{"compound": "FeB-type TiB", "method": "r2SCAN+rVV10//rev-vdW-DF2", "remark": "not checked against measurements", "harmonic enthalpy of formation at 298 K [eV/atom]": -0.925}
{"compound": "A15 Nb3Al", "space_group": "Pm-3n", "method": "rev-vdW-DF2", "harmonic enthalpy of formation at 298 K [eV/atom]": -0.173}
{"compound": "hexagonal MoI₃", "space_group": "P6₃/mcm, hexagonal", "method": "rev-vdW-DF2", "remark": "not checked against measurements; has imaginary modes; open d shells are described poorly without a U", "harmonic enthalpy of formation at 298 K (from solid Mo and I2 gas at 1 bar) [eV/atom]": -0.466}
{"compound": "rhombohedral TiCl₂", "space_group": "R3m, rhombohedral", "method": "rev-vdW-DF2", "remark": "not checked against measurements", "harmonic enthalpy of formation at 298 K (from solid Ti and Cl2 gas at 1 bar) [eV/atom]": -1.712}